Ge, H in an interstitial position, at the measured lattice, charge 0, spin 1/2, about D3d symmetry, nucleus: Ge with 1 H at 1.68 Å and 3 Ge at 2.41 to 2.42 Å, with the most spin, mean of 2 alike
functional: PBEsol on HSE06 geometries
remark: this charge is never the stable one; probably depends on the cell's size; the isotropic part lacks core polarization
isotropic component of the germanium-73 hyperfine tensor: -26.2 MHz
⁷³Ge axial hyperfine parameter b (defined by A∥ = a + 2b): -3.03 MHz